DFT results

CaTiO₃ crystallized in a perovskite lattice, (001) film clamped to the lattice of SrMoO3, space group Pmn21
functional: LDA
remark: not checked against measurements
strain energy relative to the stress-free cell: 161.0 meV per formula unit
mean in-plane stress (positive if tensile): 9.8 GPa
imposed biaxial strain (positive if tensile): 4.04 %

amorphous Al₂O₃/monolayer WSe₂ stack, Al atom (bonded to 4 O at 1.69 to 1.87 Å; 2.0 Å into the amorphous Al2O3 from the interface) in a stack
functional: PBEsol ΔSCF on HSE06+D3(BJ) geometries
remark: atoms' shifts narrowly missed their lab check; one small model of the interface; the frozen core made Al's shifts 12% off in test molecules
core-level Al 2p binding-energy shift (relative to the mean line inside the amorphous Al2O3): -1.12 eV
initial-state part of the Al 2p shift (relative to the mean line inside the amorphous Al2O3): -1.10 eV
final-state (screening) part of the Al 2p shift (relative to the mean line inside the amorphous Al2O3): -0.02 eV

amorphous InGaZnO4, In atom (neighbours O at 2.06, 2.12, 2.15, 2.19 and 2.38 Å; nearest metal Ga at 3.06 Å; 5.17 Å from the defect) at an O vacancy (charge +1; the missing O was bonded to 2 In, 1 Ga and 1 Zn; nearest metals In at 2.1 Å, In at 2.2 Å, Ga at 2.4 Å, Zn at 2.5 Å and In at 3.2 Å)
functional: HSE06 on r2SCAN geometries
remark: a learned potential made the glass; this form is never the stable one in HSE06
net s spin on the atom (in its PAW sphere): 0.002 electrons
net p spin on the atom (in its PAW sphere): 0.001 electrons
net d spin on the atom (in its PAW sphere): 0.000 electrons

HCl-modified α-Al₂O₃(0001) (10.2 molecules/nm² adsorbed on the bare surface), periodic surface cell, 1.37 nm² in area
functional: r2SCAN+rVV10
remark: a rebuilt layer, which a real surface needn't reach; from a provisional projection
mean ICOHP of the intact back bonds to O before the modification (surface Al bonded to 1 Cl of the added atoms): -6.94 eV
mean ICOHP of the intact back bonds to O after the modification (surface Al bonded to 1 Cl of the added atoms): -5.93 eV

the gas-phase dissociative electron attachment e⁻ + PMe2(NHMe) → PMe2 + NHMe⁻
functional: CCSD(T)//ωB97X-D3(BJ)
remark: not checked against measurements
thermochemical threshold energy at 0 K: 2.78 eV

Ti-doped polar orthorhombic ZrO₂ (Pca2₁) with Ti on 6.25% of cation sites, (111) thin film, -2% epitaxial strain, one Zr₃₀Ti₂O₆₄ SQS supercell, lowest unconstrained path found for ferroelectric switching of 32 f.u.
functional: r2SCAN+rVV10
remark: not checked against measurements
switching barrier: 20.3 meV per formula unit

(111) face of bare platinum, ordered monolayer of the thiol C6H6S (R-SH → RS* + ½ H2, R = phenyl), coverage 5 molecules nm⁻², 2 per surface cell
functional: rev-vdW-DF2
mean number of bonds to the surface: 2.5 per molecule
mean bond length from the molecule's S to the surface's Pt: 2.45 Å

tungstenite (WS₂) (P6₃/mmc, No. 194), pair made of substitutional N on the S site and substitutional C on the S site, 2H polytype, at the measured lattice, charge -1, atom: W with 1 C at 2.03 Å, 1 N at 2.04 Å and 4 S at 2.38 to 2.39 Å, 2.0 Å from the defect
functional: r²SCAN
Bader charge of W (ground state): 1.59 e
change in the Bader charge of W (from the perfect crystal): 0.21 e

Heusler SnCuRh₂, single-crystalline, specularity parameter p = 0, average over crystal orientations
functional: PBEsol + a Boltzmann size-effect model
remark: not checked against measurements; its bulk resistivity comes from a calculation that missed its lab check
thin-film resistivity at 295 K (5 nm thick): 17.0 μΩ cm
thin-film resistivity at 295 K (10 nm thick): 11.4 μΩ cm
thin-film resistivity at 295 K (20 nm thick): 8.26 μΩ cm
thin-film resistivity at 295 K (50 nm thick): 6.14 μΩ cm

Al at the grain boundary of a Σ3 (112)[11̄0] symmetric tilt bicrystal of fcc Ir, sitting substitutionally on Ir positions, solute excess counted as 1.38 solute atoms per nm²
functional: PBEsol + SOC + Landauer transport
remark: the same calculation in r2SCAN missed its lab check on pure metals' clean boundaries; may not be converged
specific resistance added to the clean boundary's: 0.067 fΩ m²
specific resistance: 0.669 fΩ m²
mean electron reflection probability: 56.0 %
Landauer conductance per area: 0.8370 ×10¹⁵ S/m²

amorphous Si3N4 with 4.3 NH2 and 4.3 NH per nm², O atom (in a molecule with no bond to the surface; bonded to C; accepting an H bond from N) of intact adsorbed HCOOH, coverage 0.86 per nm²
functional: r2SCAN+rVV10
remark: one small patch, and a learned potential made the glass; the surface is metastable, as it has a lower form
bond length O-C: 1.22 Å
hydrogen-bond length from H to its acceptor (accepted from N): 1.86 Å
height above the adsorbate-free surface's top heavy atom: 0.4 Å

magnesium- and germanium-codoped wurtzite AlN, with 16.7% and 16.7% of cation sites occupied, respectively, no applied stress, one SQS realization with cell contents Al₃₂Mg₈Ge₈N₄₈
functional: GGA-PBEsol
longitudinal sound speed along c at open circuit: 9.62 km/s

substitutional Ti at a lattice site 3.4 Å below the ferromagnetic Ni(100) surface
functional: r2SCAN+rVV10 on rescaled rev-vdW-DF2 geometries
remark: the same calculation in rev-vdW-DF2 missed its lab check on pure metals
substitution energy (Ti taken from solid Ti, Ni returned to ferromagnetic solid Ni): -1.18 eV
segregation energy (from the like site 5.2 Å deep, negative if this site is favored): 0.08 eV

gas-phase ion-pair formation e⁻ + EtNH2 → NH2CH2CH2⁺ (rearranged) + H⁻ + e⁻, parent molecule: ethylamine
functional: PBE0-D3(BJ)//ωB97X-D3(BJ)
remark: not checked against measurements
thermochemical threshold energy at 0 K: 8.85 eV

β phase of the clean GaAs(001)-c(4×4) surface, reaction PH3(g) → PH2* + H* (dissociative adsorption) at the two atoms of one dimer (bare As and bare As), mid-block dimer, 1.28 nm² periodic cell
functional: RPBE//r2SCAN+rVV10
remark: not checked against measurements
adsorption energy before reaction (negative if bound): 0.13 eV

tetragonal HfO₂:La,W (P42/nmc, 6.25% La and 3.12% W relative to all cations), no applied stress, one SQS realization with cell contents Hf₂₉La₂WO₆₄
functional: r2SCAN+rVV10
remark: this method missed its lab check; the tetragonal cell is distorted, and is tetragonal only on average
energy relative to the polar Pca21 phase: 38.0 meV per formula unit